At the vdW-DF-C09 level, Mg3YLu2Ir2Au in Amm2 (remark: doubtful: it includes the strain energy of another functional's geometry) shows an energy of formation of -0.66 eV/atom.
At the PBEsol level, LaCrSi in P4/nmm shows an energy of formation of -0.35 eV/atom.
According to r2SCAN, Sr2Pd2Ag in P4/mbm has an energy of formation of -0.47 eV/atom.
According to r2SCAN, FePt4Pd4 in I4/mmm (remark: doubtful: it includes the strain energy of another functional's geometry) has an energy of formation of -0.14 eV/atom.
According to PBEsol, Hf3Cu in Pm-3m has an energy of formation of 0.08 eV/atom.
According to SevenNet-l3i5 (machine-learned potential), NaBe4Sb3 in R-3m has an energy of formation of 0.10 eV/atom.
At the TM level, CrIr2Ge in Fm-3m shows an energy of formation of -0.12 eV/atom.
At the MS-PBEl level, Rh2Pt2Ni3Al7 in P4/mmm shows an energy of formation of -0.93 eV/atom.
At the rev-vdW-DF2 level, Ti8W in I4/mmm (remark: doubtful: it includes the strain energy of another functional's geometry) shows an energy of formation of 0.07 eV/atom.
According to r2SCAN, Cr2Co in Fd-3m (remark: doubtful: a missing or small moment may come from starting with too little spin, or none) has an energy of formation of 0.56 eV/atom.
At the PBEsol level, LaCrO4 in I4_1/a shows an energy of formation of -2.66 eV/atom.
At the SevenNet-0 (machine-learned potential) level, Mg2CdZn2S5 in I-4m2 shows an energy of formation of -1.01 eV/atom.